Computed values

Compound	Symmetry	Case	Theory	Lattice thermal conductivity [W/(m K)]	Isotopically pure lattice thermal conductivity [W/(m K)]	Lattice thermal conductivity in 100 nm grains [W/(m K)]	Lattice thermal diffusivity [mm²/s]	Isochoric heat capacity [MJ/(m³ K)]	Heat capacity weighted anharmonic linewidth percent of frequency
RuSbO4	I41md	at 600 K	r²SCAN	18	18	11	5.3	3.36	1.5
ZrY2O5	Pnma	for T = 300 K	r²SCAN	6.8	6.8	4.7	2.4	2.77	1.9